DFT results

At the rev-vdW-DF2 level, the reaction HCHO* → HCO* + H* on Mo(110) precovered with 1.7 C6H6 per nm² (1.75 nm² cell) shows a r(C···H) of the scissile bond in the transition structure of 1.59 angstrom, a magnitude of the imaginary frequency at the transition state in the rigid-slab approximation of 964 cm⁻¹, a Q<sub>ads</sub>^TS (Bader, net) of -1.18 e and a zero-point energy correction to the forward activation energy of -0.12 eV.
According to rev-vdW-DF2, the reaction Rh(EtCp)(cod)* → Rh(cyclo[C(CHCH3)CHCHCHCH])(cod)* + H* on Rh(100) (cod: 1,5-cyclooctadiene) has a r(C···H) of the scissile bond in the transition structure of 1.39 angstrom, a magnitude of the imaginary frequency at the transition state in the rigid-slab approximation of 544 cm⁻¹, a Q<sub>ads</sub>^TS (Bader, net) of 0.10 e and a zero-point energy correction to the forward activation energy of -0.12 eV.
At the rev-vdW-DF2 level, the reaction Ir(Cp)* → Ir(cyclo[CCHCHCHCH])* + H* on Ir(100) shows a r(C···H) of the scissile bond in the transition structure of 1.51 angstrom, a magnitude of the imaginary frequency at the transition state in the rigid-slab approximation of 829 cm⁻¹, a Q<sub>ads</sub>^TS (Bader, net) of -0.10 e and a zero-point energy correction to the forward activation energy of -0.21 eV.